Computed values

Calculations on beta-SnF2 [P212121] with the study of doping limits (r2SCAN, against HSE06's band edges) yield an n-type Fermi-level limit below E_C of 1.83 eV. With the study of doping limits (r2SCAN+rVV10, against HSE06's band edges), we obtain for MgGaAlTe4 [I-4, no. 82] an n-type Fermi-level limit below E_C of 0.50 eV and a p-type doping limit above the VBM of 0.75 eV. Calculations on Na3TlI4 [Cmmm, no. 65] with the study of doping limits (r2SCAN+rVV10, against HSE06's band edges) yield an n-type Fermi-level limit below E_C of 1.55 eV and a p-type doping limit above the VBM of -0.25 eV.